formula  symmetry  system  functional  result
Pt2Co4MoTa  Amm2, no. 38  iridium substituting for cobalt (site 2 of 2), on 1 of 16 sublattice sites  PBEsol  a-axis length 4.218 Å; lattice parameter b 5.386 Å; unit-cell edge length c 9.011 Å; avg. dopant–NN distance (12 neighbors) 2.646 Å; atomic volume change ΔΩ/Ω0 1.219 %
rhombohedral lanthanum gallate  R-3c, no. 167  ruthenium substituting for gallium, on 1 of 8 sublattice sites  r2SCAN  a-axis length 5.559 Å; unit-cell edge length c 13.32 Å; avg. dopant–NN distance (6 neighbors) 2.043 Å; atomic volume change ΔΩ/Ω0 0.762 %